{"formula": "SnGeBi2Sb2Te8", "sg": "C2/m", "xc": "PET-MAD-S 1.6 (machine-learned potential)", "remark": "doubtful: the cell and its end members may not have kept one structure", "energy of mixing ΔE_mix (reference states: GeBiSbTe4 and SnBiSbTe4, both in space group C2/m) [meV per atom]": 1.793}